First-principles data

Ta$_4$RhNi (I422, No. 97) (using the Ta$_4$RhSn cell parameters) was studied in optB86b-vdW, where its density of states within about 0.2 eV of the Fermi level equals 0.986 states/eV per atom.

Within r2SCAN, Zr$_2$InN (P6$_3$/mmc, No. 194) (sheared by +2.25% between the [0001] and [1$\bar{1}$00] axes) is found to have a density of states within about 0.2 eV of the Fermi level of 0.406 states/eV per atom, an energy relative to the unstrained cell of 2.558 meV/atom and a shear stress of 2.091 GPa.

Within r2SCAN, Ag$_7$Zn$_3$ (C2/m, No. 12) (under biaxial strain of -1% in the (001) plane) is found to have a density of states within about 0.2 eV of the Fermi level of 0.234 states/eV per atom, an energy relative to the unstrained cell of 0.811 meV/atom and a mean in-plane stress, positive in tension of -1.070 GPa.

Within HLE17, Sn4SiGe3 (R3m) (+1.5% uniaxial strain along [0001], other dimensions held) is found to have a density of states within about 0.2 eV of the Fermi level of 0.109 states/eV per atom.

InGa$_3$NSb$_3$ (P3m1, No. 156) was studied in r2SCAN, where its density of states within about 0.2 eV of the Fermi level equals 0.197 states/eV per atom.

Ti$_2$TaNi (Ama2, No. 40) was studied in MGGAC, where its density of states within about 0.2 eV of the Fermi level equals 0.825 states/eV per atom.

Ba$_4$PtAg (C2/m, No. 12) was studied in PBEsol, where its density of states within about 0.2 eV of the Fermi level equals 0.753 states/eV per atom.

Within HSE12+SOC, SrMoO3 (Imma) (+1.5% uniaxial strain along [001]) (remark: doubtful) is found to have a density of states within about 0.2 eV of the Fermi level of 0.332 states/eV per atom.

Within rVV10, Hf$_2$Zr$_4$CoSn$_2$ (Amm2, No. 38) is found to have a density of states within about 0.2 eV of the Fermi level of 0.988 states/eV per atom.

Within HSE06, Cr$_3$Au$_7$ (C2/m, No. 12) (remark: not the ground state) is found to have a density of states within about 0.2 eV of the Fermi level of 0.256 states/eV per atom, a spin polarisation near the Fermi level of 1.10 % and a largest spin moment on one atom of 4.147 μB.

Within LDA, BC$_2$V$_6$ (R$\bar{3}$, No. 148) is found to have a density of states within about 0.2 eV of the Fermi level of 0.849 states/eV per atom.

Within r2SCAN, Nb5W4Co (P4/mmm) (+3% biaxial strain in the (100) plane) (remark: not the ground state; doubtful) is found to have a density of states within about 0.2 eV of the Fermi level of 0.728 states/eV per atom, an energy relative to the unstrained cell of 34.81 meV/atom and a mean in-plane stress, positive in tension of 10.67 GPa.